First-principles data

| Formula | System | Method | Remark | Result |
|---|---|---|---|---|
| Σ19 [11̄0](331) symmetric tilt boundary in face-centred cubic Ag | - | DFT-r2SCAN | not checked against measurements | work of separation to the crystal's plain, relaxed faces 1.62 J/m²; work of cleaving the perfect crystal on the boundary's planes 2.11 J/m² |
| amorphous In-Ga-Zn oxide (In:Ga:Zn = 1:4:1) | O atom (of a hydroxyl; neighbours Ga at 1.85 Å (which has 4 O), In at 2.11 Å (5 O); H at 1.020 Å; 1.02 Å from the defect) at interstitial H (charge +1; as a hydroxyl; nearest metals In at 2.4 Å, Ga at 2.5 Å, Ga at 2.6 Å, Ga at 2.8 Å and Ga at 3.0 Å) | LAK ΔSCF on r2SCAN geometries | a learned potential made the glass; without the cell's charged background, about 0.2 eV higher per unit of positive charge | core-level O 1s binding-energy shift (relative to its element's mean in the defect-free film) 1.27 eV |